Calculated properties

* reaction Ru(C6H6)(chd)* → Ru(C6H6)* + chd* on Ru(0001) precovered with 7.5 NH per nm², 1.59 nm² cell, chd: 1,3-cyclohexadiene: rev-vdW-DF2 (remark: this method missed its lab check on clean surfaces' barriers; DFT didn't follow the whole path) activation barrier from the adsorbed reactant 2.21 eV, energy of the transition state relative to the gas-phase reactant 1.37 eV
* decomposition of SiClF* into SiF* and Cl* over Ni/Si-terminated NiSi(010) (lattice constants ordered b < a < c): harmonic transition-state theory on rev-vdW-DF2 (remark: this method missed its lab check on barriers; the surface itself rearranges) log10 of the forward rate constant in s⁻¹ (200 °C) 8.3, log10 of the forward rate constant in s⁻¹ (300 °C) 9.1, log10 of the forward rate constant in s⁻¹ (400 °C) 9.6, log10 of the backward rate constant in s⁻¹ (300 °C, per site at unit coverages) 5.9
* bcc Mo Σ3 (112)[1-10] symmetric tilt grain boundary containing In solute, 0.73 nm² per solute atom: RPBE (remark: the same calculation in r2SCAN missed its lab check) segregation energy from a substitutional site in bulk Mo (negative if bound) (most stable site) -0.21 eV
* cobalt disilicide(1 3 2) slab, fluorite-type, no reconstruction, stepped surface with (111) terraces ending in a full Si-Co-Si layer, edge termination ranked most stable by PBEsol at the midpoint of the chemical potential range, minimum coordination number 5 (on Si), 1 extra Si atom per period with respect to the crystal and its terraces: LDA on rescaled PBEsol geometries (remark: not checked against measurements) work function 5.08 eV
* B in place of Al paired with O in place of N at the 180° domain wall on (10-10) in wurtzite AlN, the zigzag inversion boundary IDB*, charge +1, defect at (0.333, 0.667, 0) and (-0.333, 0.333, 0) of the non-polar parent's cell, one defect per 93 Å² of wall, wall moving held flat: r2SCAN on r2SCAN+rVV10 geometries (remark: not checked against measurements; uncorrected for its images' field, which can attract the wall) highest overall climb for the wall to pass the defect (easier direction) 3.471 eV, highest overall climb for the wall to pass the defect (harder direction) 3.586 eV
* fluorinated silica glass (SiOF) at 7 at.% F (simulated as Si36F8O68), reaction Si-O + NH3 → Si-NH2 + H-O of one molecule with one Si-O bond, one bond chosen as representative, 1.62 Å long, coordination 4 O at the attacked Si and 2 Si at the leaving O, angle at that O 150°: transition-state theory on r2SCAN+rVV10 (remark: not checked against measurements; the glass is a bond-switching model; no tunnelling or back reaction) log10 of the prefactor in s⁻¹ (including the zero-point term, 25 °C) 11.5, log10 of the rate constant in s⁻¹ (once the molecule is beside the bond, 400 °C) -3.0, log10 of the rate per bond in s⁻¹ (in equilibrium with the gas at 1 bar, 400 °C) -7.0, log10 of the prefactor in s⁻¹ (including the zero-point term, 400 °C) 11.0, log10 of the rate constant in s⁻¹ (once the molecule is beside the bond, 900 °C) 2.8, log10 of the rate per bond in s⁻¹ (in equilibrium with the gas at 1 bar, 900 °C) -2.0
* reaction in which HF2⁻ cleaves the Ta–N bond of TaO(OH)2-NHTaO(OH)2, a model fragment of an oxidised tantalum nitride surface, in an aqueous medium, plus 3 explicit H2O, etchant conc. 1 M, route beginning with attachment of the incoming group to the metal: LC-ωPBE-D3(BJ)/SMD//B3LYP-D4 (remark: this method missed its lab check; the change with temperature is unreliable; the metal has fewer neighbors than in many solids, so may react far more easily than its film; the metal may hold too few waters; ωB97M-V's barriers on metals are below measured ones; forms with a further bridge, which can be much lower, were left out) log10 of the Eyring rate per bond in s⁻¹ (80 °C, 1 mol/L of etchant) 5.1
* amorphous InGaZnO4 with 6.9 OH groups/nm², C atom (in C6H18HfN3; bonded to 3 H and N; C-N 1.47 Å) of the adsorbed product of the step O-H* + Hf(NMe2)4 → O-Hf(NMe2)3* + HNMe2, at a coverage of 0.86/nm²: PBEsol ΔSCF on r2SCAN+rVV10 geometries (remark: its lab check passed, but had no case like this; one small patch, and a learned potential made the glass; the surface is metastable, as it has a lower form; the product may have lower forms) core-level C 1s binding energy (from the vacuum level of the adsorbate-free surface, calibrated to one measured line) 290.67 eV